| Formula | Case | Method | Remark | Result |
|---|---|---|---|---|
| interstitial H near the interface of SiO₂ with GaN of either polarity | 1.6 Å into the amorphous SiO2 from interface 1, the Ga face, (0001), of GaN against SiO2, bonded to 1 O at charge +1, bonded to 1 Ga at charge -1 | HISS | one site in one model; the same calculation in HSE06 missed its lab check | thermodynamic charge transition level ε(+1/-1) referenced to the GaN valence band maximum 2.90 eV |
| an N vacancy with added F near the interface of Si3N4 on the polar faces of GaN | 6.0 Å into the GaN from interface 2, the N face, (000-1), of GaN against Si3N4 | DFT (r2SCAN) | one site in one model; a metastable level in HSE06; the same calculation in HSE06 missed its lab check | thermodynamic charge transition level ε(+2/+1) referenced to the GaN valence band maximum 2.28 eV; thermodynamic charge transition level ε(+1/0) referenced to the GaN valence band maximum 1.76 eV |
| F on N's site with added H near the interface of Al2O3 on GaN(0001) | 6.2 Å into the GaN from interface 1, the Ga face, (0001), of GaN against Al2O3 | hybrid DFT (HSE06) | one site in one model; a metastable level; its depth differs with its charge; this method missed its lab check | thermodynamic charge transition level ε(+3/+2) referenced to the GaN valence band maximum 2.53 eV; thermodynamic charge transition level ε(+2/+1) referenced to the GaN valence band maximum 0.15 eV |